Computed values

[PET-OMat-S (machine-learned potential)] BaAsBr (Cc, #9): volume = 35.4 Å³ per atom